defect chalcopyrite HgGa2Se4 (space group I-4), +1.5% uniaxial strain along [001], other dimensions held by GGA-PBEsol (remark: doubtful) => mean electronic relative permittivity 9.000, long-wavelength refractive index (mean over directions) 3.000
Na2H2OSe (space group Pm) by GGA-PBEsol => volume 15.7 Å³/atom
Mo1 Re1 S8 W2 (space group Pmm2, #25), +1.5% biaxial strain in the (010) plane by GFN1-xTB (tight binding) (remark: doubtful: it relaxed to a cell whose proportions differ from the given one's by over 8%) => volume 17.7 Å³/atom
Co1 Ni3 Pt4 Si8 (space group Pm, #6), +2.4% uniaxial strain along [001] by GGA-PBE (remark: doubtful: the result may have an error that comes from the set-up or the analysis) => longest distance from Ni to its first shell of neighbours 2.819 Å
Cd2 Se1 Te1 (space group P3m1, #156), +1.5% biaxial strain in the (0001) plane by bond-order (force field) => energy relative to the unstrained cell 3.665 meV/atom, mean in-plane stress, positive in tension 1.230 GPa
Al2 La1 O6 Y1 (space group I-42m, #121) by GGA-PBE => density 5.858 g/cm³, mean distance to the nearest neighbour 2.010 Å, lattice constant a 5.312 Å, lattice constant c 7.592 Å, mean distance from the Y site to its 4 nearest neighbours 2.349 Å
Hf3 N5 Zr2 (space group R-3m, #166) by WC => density of states within about 0.2 eV of the Fermi level 0.333 states/eV per atom
Ga2 S1 Se1 (space group P3m1, #156), -1.5% biaxial strain in the (0001) plane by PBE+D3(BJ) => mean electron effective mass 0.51 m_e